## rhombohedral Zr3Pd2Al7 [#166]
r²SCAN results
mean Bader charge on zirconium atoms: 1.22 e
mean Bader charge on palladium atoms: -2.57 e
mean Bader charge on aluminum atoms: 0.21 e

## monoclinic Ba4PdCu [#10]
r2SCAN+rVV10 results
mean Bader charge on barium atoms: 0.78 e
mean Bader charge on palladium atoms: -1.66 e
mean Bader charge on copper atoms: -1.41 e

## cubic Sr4MgRh3O12 [#229]
r²SCAN results
mean Bader charge on strontium atoms: 1.65 e
mean Bader charge on magnesium atoms: 1.76 e
mean Bader charge on rhodium atoms: 1.79 e
mean Bader charge on oxygen atoms: -1.14 e

## rhombohedral Pd6Al [#166]
r²SCAN results
mean Bader charge on palladium atoms: -0.30 e
mean Bader charge on aluminum atoms: 1.82 e

## KV(CO3)(PO4) [P21]
r2SCAN+U results
mean Bader charge on potassium atoms: 0.91 e
mean Bader charge on vanadium atoms: 2.29 e
mean Bader charge on carbon atoms: 2.33 e
mean Bader charge on phosphorus atoms: 3.90 e
mean Bader charge on oxygen atoms: -1.35 e

## Cs2YF5 [P4/mmm]
r²SCAN results
mean Bader charge on cesium atoms: 0.93 e
mean Bader charge on yttrium atoms: 2.35 e
mean Bader charge on fluorine atoms: -0.84 e

## hexagonal Co6CuP4 [#187]
r²SCAN results
mean Bader charge on cobalt atoms: 0.20 e
mean Bader charge on copper atoms: 0.47 e
mean Bader charge on phosphorus atoms: -0.41 e

## orthorhombic Sr2Cu5Ge3 [#72]
r²SCAN results
mean Bader charge on strontium atoms: 1.38 e
mean Bader charge on copper atoms: -0.24 e
mean Bader charge on germanium atoms: -0.51 e